Computed values

Task: estimate the scalar-relativistic MP2 result for the boron–cadmium neutral-atom pair in isolation (lowest-energy state found, with respect to the isolated atoms) (remark: not checked against measurements).
Answer: interatomic potential energy U(r) at r = 0.125 Å 10926.8 eV, interatomic potential energy U(r) at r = 0.15 Å 7947.2 eV, interatomic potential energy U(r) at r = 0.2 Å 4706.0 eV, interatomic potential energy U(r) at r = 0.25 Å 2977.2 eV, interatomic potential energy U(r) at r = 0.3 Å 1955.9 eV and interatomic potential energy U(r) at r = 0.35 Å 1335.4 eV